DFT results

- Y3As2Te (10-10) surface [P-3m1], outermost layer Y (out of YAs), subsurface As (out of YAs) and YTe: r2SCAN+rVV10 mean in-plane tensile surface stress 0.3 N/m
- Hf4TaC5 (0001) surface [R-3m], outermost layer half a layer of Ta, subsurface C: r2SCAN work function Φ 3.62 eV
- LaPdSbO6 [P-31c], (10-12) surface, ending in 2 O over 2 O and PdSb, from the bulk band edges: HSE06 ionization potential (IP) 7.94 eV
- Ag2CrO2(PO4) [C2/m]: r2SCAN magnetization M 0.00 μB/atom